DFT results

| Crystal | Symmetry | Case | Method | Remark | Result |
|---|---|---|---|---|---|
| InAlRh₂O₈ | P1̄ | - | LDA | - | DOS within ~0.4 eV of EF 0.574 states/eV per atom |
| Al₅Cu₃ | C2/m | - | EAM (force field) | - | volume per atom 13.4 A^3/atom |
| Co₆W₇ | R3̄m | (101̄0) plane strained biaxially by +1.2% | PBEsol | - | volume per atom 13.0 A^3/atom |
| Sb4S3 | R-3m | - | HSE06+D3(BJ) | - | DOS within ~0.4 eV of EF 0.074 states/eV per atom |
| Al₂Ni₅Mg | I4/mmm | - | PET-OMat-S (machine-learned potential) | - | heat of formation -0.39 eV per atom |
| Sn₃CdO₄ | I4mm | - | rVV10 | - | volume per atom 18.0 A^3/atom |
| Al₂CuAgTe₄ | I4̄ | - | HSE06 | - | calculated lowest direct bandgap 2.075 eV |
| Au8Zn3 | C2/m | - | optB86b-vdW | doubtful: it includes the strain energy of another functional's geometry | heat of formation -0.14 eV per atom |
| Ga₆CoBa | P4/mmm | - | LDA | doubtful: it includes the strain energy of another functional's geometry | heat of formation -0.36 eV per atom |
| CuAg | P21/m | - | MACE-MPA-0 (machine-learned potential) | doubtful | volume per atom 15.1 A^3/atom |
| Zr₂I₅Cl | Amm2 | - | HSE06+D3(BJ) | doubtful: this method may have relaxed the cell to another structure than the given one | volume per atom 34.6 A^3/atom |
| Ni₄ZrHf₂Si₄ | Immm | [001] axis strained uniaxially by -1% | HSE06 | - | volume per atom 13.8 A^3/atom |